Calculated properties

When Li3NaO8S2 (space group P2) is calculated with r2SCAN, the r2SCAN-calculated ε_inf is 2.19. When H6Na2Pt (space group Fm-3m) is calculated with r2SCAN, the shear modulus μ is 17.7 GPa and the elastic modulus is 43 GPa. We ran r2SCAN on HfNiS2 (space group P3m1) (spin polarization neglected) and found that its K0 is 124 GPa. We ran PBE on LaRuB (space group P4/nmm) and found that its crystallographic density Dx is 6.64 g/cm³, its formation energy with respect to competing phases is 103 meV/atom, its cohesive energy of the solid is 6.09 eV/atom and its DOS at EF is 0.88 per eV per atom.